First-principles data

## amorphous Al2O3 with 7.2 OH per nm², reaction O-H* + Ru(tmm)(CO)3 → O-Ru(CO)3(tmm·H)* (Ru(tmm)(CO)3 = tricarbonyl(trimethylenemethane)ruthenium) at a full inhibitor layer of acetylacetone (enol) (bound by Hacac + OH* → C5H7O2* + H2O; 3.6 per nm²), 1.11 nm² cell, gas at 10 Pa
transition-state theory on r²SCAN+rVV10 results
remark: not checked against measurements; a higher saddle may lie on the way; a surface atom is drawn up, over an unknown barrier; an unconfirmed saddle; one patch of a glass that a learned potential made; the product can fall back, so it assumes a further step that takes 1 s; the slab has a lower form; with estimated vibrations
log10 of the net rate per site in s⁻¹, ignoring competing reactions (150 °C): -34.7
log10 of the net rate per site in s⁻¹, ignoring competing reactions (250 °C): -30.8
log10 of the net rate per site in s⁻¹, ignoring competing reactions (350 °C): -28.1

## amorphous SiO2 with 4.1 OH per nm², reaction [C5H13O2Si]* + Ru(chd)(CO)3 → [C5H13O2Si]Ru(chd)(CO)2* + CO (Ru(chd)(CO)3 = tricarbonyl(1,3-cyclohexadiene)ruthenium) at a full inhibitor layer of trimethoxy(propyl)silane (bound by Si(nPr)(OMe)3 + H* → SiC5H13O2* + CH4O; 2.8 per nm²), less one molecule per cell,, 1.45 nm² cell, gas at 10 Pa
transition-state theory on HSE06-D3(BJ)//r²SCAN+rVV10 results
remark: not checked against measurements; an unconfirmed saddle; one patch of a glass that a learned potential made; the separated products may be too high; the slab has a lower form; with estimated vibrations
log10 of the net rate per site in s⁻¹, ignoring competing reactions (150 °C): -16.2
log10 of the net rate per site in s⁻¹, ignoring competing reactions (250 °C): -13.5
log10 of the net rate per site in s⁻¹, ignoring competing reactions (350 °C): -11.5

## NH2/NH-terminated amorphous Si3N4 (4.3 NH2/nm², 4.3 NH/nm²), reaction N-H* + PH2(tBu) → N-PH2* + isobutane (PH2(tBu) = (tert-butyl)phosphine), 1.16 nm² cell, gas at 10 Pa
transition-state theory on rev-vdW-DF2//r²SCAN+rVV10 results
remark: this method missed its lab check on sticking probabilities; its edge-sharing tetrahedra may be unusually reactive; one patch of a glass that a learned potential made; the slab has a lower form; with estimated vibrations
log10 of the net rate per site in s⁻¹, ignoring competing reactions (150 °C): -27.3
log10 of the net rate per site in s⁻¹, ignoring competing reactions (250 °C): -22.2
log10 of the net rate per site in s⁻¹, ignoring competing reactions (350 °C): -18.7
log10 of the net rate per site in s⁻¹, ignoring competing reactions (450 °C): -16.2

## bare Ru(0001), reaction [C2F3O2]* + HfCp(NMe2)3 → NMe2* + [C2F3O2]Hf(C5H5)(NMe2)2* (HfCp(NMe2)3 = (cyclopentadienyl)tris(dimethylamido)hafnium) at a full inhibitor layer of CF3COOH (bound by CF3COOH → C2O2F3* + ½ H2; 6.3 per nm²), less one molecule per cell,, 1.57 nm² cell, gas at 10 Pa
transition-state theory on optB88-vdW//r²SCAN+rVV10 results
remark: not checked against measurements; from a constrained structure, not a true saddle; the adsorbed precursor is ionized, so this holds only at about one per cell; the final products' energy is unknown; with estimated vibrations
log10 of the net rate per site in s⁻¹, ignoring competing reactions (150 °C): -48.9
log10 of the net rate per site in s⁻¹, ignoring competing reactions (250 °C): -40.9
log10 of the net rate per site in s⁻¹, ignoring competing reactions (350 °C): -35.4

## clean molybdenum (110) surface, reaction [C5H7O2]* + MoO2Br2 → Br* + [C5H7O2]MoO2Br* at a full inhibitor layer of acetylacetone (enol) (bound by Hacac → C5H7O2* + ½ H2; 3.3 per nm²), 1.54 nm² cell, gas at 10 Pa
transition-state theory on r²SCAN+rVV10 results
remark: not checked against measurements; from a constrained structure, not a true saddle; the adsorbed precursor is ionized, so this holds only at about one per cell; the product can fall back, so it assumes a further step that takes 1 s; the true top may be higher; with estimated vibrations
log10 of the net rate per site in s⁻¹, ignoring competing reactions (250 °C): -12.5
log10 of the net rate per site in s⁻¹, ignoring competing reactions (400 °C): -13.0
log10 of the net rate per site in s⁻¹, ignoring competing reactions (550 °C): -13.2

## bare TiN(100) surface, reaction [C6H6N]* + SiH2I2 → I* + [C6H6N]SiH2I* at a full inhibitor layer of aniline (bound by aniline → C6H6N* + ½ H2; 4.5 per nm²), less one molecule per cell,, 1.78 nm² cell, gas at 10 Pa
transition-state theory on rev-vdW-DF2//r²SCAN+rVV10 results
remark: not checked against measurements; a product has no bond to the surface, and might desorb; other bonds change too; the product can fall back, so it assumes a further step that takes 1 s; with estimated vibrations
log10 of the net rate per site in s⁻¹, ignoring competing reactions (250 °C): -10.4
log10 of the net rate per site in s⁻¹, ignoring competing reactions (400 °C): -11.0
log10 of the net rate per site in s⁻¹, ignoring competing reactions (550 °C): -11.3

## clean tungsten (110) surface, reaction Hf(NMe2)4 → Hf(NMe2)3* + NMe2* (Hf(NMe2)4 = tetrakis(dimethylamido)hafnium) at a full inhibitor layer of hexanethiol (bound by HexSH → C6H13S* + ½ H2; 6.1 per nm²), less one molecule per cell,, 1.48 nm² cell, gas at 10 Pa
transition-state theory on rev-vdW-DF2//r²SCAN+rVV10 results
remark: not checked against measurements; from a constrained structure, not a true saddle; the final products' energy is unknown; the reference layer relaxed to a lower form; with estimated vibrations
log10 of the net rate per site in s⁻¹, ignoring competing reactions (150 °C): -87.1
log10 of the net rate per site in s⁻¹, ignoring competing reactions (250 °C): -71.8
log10 of the net rate per site in s⁻¹, ignoring competing reactions (350 °C): -61.4

## non-crystalline HfO2 with 6.7 surface OH groups per square nanometer, reaction O-H* + Hf(NMe2)4 → O-Hf(NMe2)3* + HNMe2 (Hf(NMe2)4 = tetrakis(dimethylamido)hafnium) at a full inhibitor layer of (dimethylamino)trimethylsilane (bound by SiMe3(NMe2) + H* → SiC3H9* + C2H7N; 2.5 per nm²), 1.19 nm² cell, gas at 10 Pa
transition-state theory on HSE06-D3(BJ)//r²SCAN+rVV10 results
remark: not checked against measurements; a surface atom is drawn up, over an unknown barrier; one patch of a glass that a learned potential made; the top may be a constrained point on the way into the layer; with estimated vibrations
log10 of the net rate per site in s⁻¹, ignoring competing reactions (150 °C): -13.8
log10 of the net rate per site in s⁻¹, ignoring competing reactions (250 °C): -12.2
log10 of the net rate per site in s⁻¹, ignoring competing reactions (350 °C): -11.1